crystal  space group  case  method  remark  result
CdZnSn2O6  R3  -2.25% biaxial strain in the (10-10) plane  DFT-PBE  doubtful  hole mass (harmonic mean over directions) 2.672 m_e
Sn2HfZrO6  P4/mmm  -  DFT (LDA)  doubtful  hole mass (harmonic mean over directions) 0.375 m_e
HfZrTi2O8  Imm2, no. 44  biaxial ε_∥ = +0.8%, (001) plane  DFT-PBEsol  -  hole mass (harmonic mean over directions) 2.397 m_e; energy relative to the unstrained cell 1.400 meV/atom; mean in-plane stress, positive in tension 2.702 GPa
NaLi2Sc3N3Cl3  Cm, no. 8  biaxial ε_∥ = -1.2%, (010) plane  DFT-PBEsol  doubtful  hole mass (harmonic mean over directions) 4.534 m_e